Computed values

CGe2Si5 (Pmm2) by optB88-vdW => volume per atom 18.8 Å³ per atom
ordered CdS0.25Te0.75 (I-42m) by PBEsol+D3 => electron band mass 0.07 m0
L10 MnPd (P4/mmm), (001)-plane biaxial strain: +0.5% by PBEsol+DMFT => highest long-lived on-site d-electron moment in the paramagnetic (PM) phase 3.975 μB, largest instantaneous d-electron local moment 4.056 μB
BaGa2S2Te2 (Cccm) by GGA-PBEsol => static relative permittivity 12.0
ordered Ta0.5Nb0.5V2 (F-43m) by WC (remark: doubtful: the average over energy may be far from the value at the Fermi level itself, and can even change the other way) => mean density of states in a window of roughly ±0.2 eV centred on E_F 1.505 states/eV per atom
LaO6SrZr2 (I-42m) by GGA-PBEsol => mean density of states in a window of roughly ±0.2 eV centred on E_F 0.359 states/eV per atom
BaCdO6Se2 (R-3) by GGA-PBEsol => elastic modulus C13 42.07 GPa, elastic modulus C33 59.19 GPa, elastic modulus C44 20.22 GPa, Hill-averaged Poisson ratio 0.336, speed of sound (longitudinal, polycrystalline) 4.110 km/s, transverse elastic wave velocity in the polycrystal 2.042 km/s
AlO4Sr2 (I4/mmm) by GGA-PBEsol => volume per atom 12.6 Å³ per atom